Simulation summary

- third transition state in the aqueous cleavage of the Zr-O bond of ZrF3-OSi(OH)3 (a cluster model of a silicate of Zr) by H3PO4, 3 further explicit waters, etchant at 1 mol/L, a path on which the metal first binds the new group; at this point: Zr-O breaks: ωB97M-V/SMD//B3LYP-D4 Zr-O WBO (bond to leaving group) 0.09, central Zr atomic charge (IAO) 1.88 e, IAO-derived partial atomic charge on the O being displaced -0.88 e
- the second intermediate in the aqueous cleavage of the Zr-O bond of Zr(OH)F2-OZr(OH)3 (a cluster model of ZrO2) by H3PO4, 3 further explicit waters, etchant at 1 mol/L, a path on which the metal first binds the new group; at this point: with the bond whole and a new group other than water on the metal: ωB97M-V/SMD//B3LYP-D4 Zr-O WBO (bond to leaving group) 0.40, central Zr atomic charge (IAO) 1.83 e, IAO-derived partial atomic charge on the O being displaced -0.80 e
- aqueous H$_3$PO$_4$ + Zr(OH)$_3$-OZr(OH)$_3$ (ZrO$_2$ cluster model), fourth transition state of Zr-O bond cleavage, 1 further explicit water, etchant at 1 mol/L, a path on which the metal first binds the new group; at this point: Zr-O breaks: ωB97M-V/SMD//B3LYP-D4 Zr-O WBO (bond to leaving group) 0.06, central Zr atomic charge (IAO) 1.81 e, IAO-derived partial atomic charge on the O being displaced -0.82 e
- first intermediate in the aqueous cleavage of the Zr-O bond of Zr(OSiH3)2(OH)-OSiH3 (a cluster model of a silicate of Zr) by HF, 3 further explicit waters, etchant at 1 mol/L, a path on which the metal first binds the new group; at this point: with the bond whole and a new group other than water on the metal: ωB97M-V/SMD//B3LYP-D4 Zr-O WBO (bond to leaving group) 0.61, central Zr atomic charge (IAO) 1.76 e, IAO-derived partial atomic charge on the O being displaced -0.98 e, new-bond Zr–F Wiberg index 0.65